Cs2K2ZnAs2 in R-3m, #166 by SOGGA -> energy of formation -0.35 eV/atom
GaPOSeS2 in P1, #1 by DFT (LDA) -> energy of formation -0.87 eV/atom
Ag2BiGaO4 in P-3m1, #164 by MS-B86bl -> energy of formation -0.71 eV/atom
K5AuBr4 in C2/m, #12 by PET-OMAD-S (machine-learned potential) -> energy of formation -1.47 eV/atom
HfZr2Cu in P4/mmm by DFT (LDA) -> energy of formation -0.11 eV/atom
NaBeAs in P6_3/mmc, #194 by MS0 -> energy of formation -0.50 eV/atom
BaMoRuAs2 in I-4m2, #119 by optB86b-vdW (remark: doubtful: it includes the strain energy of another functional's geometry) -> energy of formation -0.51 eV/atom
Pb4SeTe3 in P4/mmm, #123 by SevenNet-0 (machine-learned potential) -> energy of formation -0.46 eV/atom
HgSnBi2 in I-42d by DFT-HSE06 (remark: doubtful: it includes the strain energy of another functional's geometry) -> energy of formation 0.08 eV/atom
Zn5S4Te in P3m1 by TM (remark: doubtful: it includes the strain energy of another functional's geometry) -> energy of formation -0.64 eV/atom
CsTlY2Se4 in P-6m2, #187 by DFT-PBEsol -> energy of formation -1.56 eV/atom
Pb2ZnO2Br2 in C2/m, #12 by DFT-r2SCAN (remark: doubtful: it includes the strain energy of another functional's geometry) -> energy of formation -1.35 eV/atom
Ag2ZnGeTe4 in I-42m, #121 by rSCAN (remark: doubtful: it includes the strain energy of another functional's geometry) -> energy of formation -0.19 eV/atom
Ba3SnTi2O9 in P-3m1, #164 by SevenNet-0 (machine-learned potential) -> energy of formation -2.84 eV/atom
InGa3Al2As6 in P3m1, #156 by OFR2 -> energy of formation -0.40 eV/atom
Ge2C in I-4m2, #119 by MACE-MPA-0 (machine-learned potential) -> energy of formation 0.44 eV/atom
Nb2W3Mo4 in P-3m1, #164 by DFT-HSE06 -> energy of formation -0.11 eV/atom
Ti4Si3Ge in Cmmm, #65 by DFT-HSE06 -> energy of formation -0.55 eV/atom
CsNaMoCl6 in P312, #149 by DFT-PBEsol -> energy of formation -1.40 eV/atom
CaSn2Sb in P4/mmm, #123 by PET-OMat-S (machine-learned potential) -> energy of formation -0.38 eV/atom
In2Al3Sb5 in I-4m2, #119 by PET-OMAD-S (machine-learned potential) -> energy of formation -0.09 eV/atom
Cd3Sn3S2Se4 in P-3m1, #164 by DFT-HSE06 -> energy of formation -0.49 eV/atom
CsRb3Pd2H8 in P-4 by SOGGA (remark: doubtful: it includes the strain energy of another functional's geometry) -> energy of formation -0.28 eV/atom
NaIrS2 in R-3m, #166 by optB88-vdW -> energy of formation -0.85 eV/atom